Calculated properties

formula, space group, functional, remark, excess enthalpy over a mechanical mixture of P-1 MgH2MoO5 and P-1 MgH2WO5 [meV/atom]
Mg2H4MoWO10, P1, PBE, doubtful: it includes the strain energy of another functional's geometry, 0.012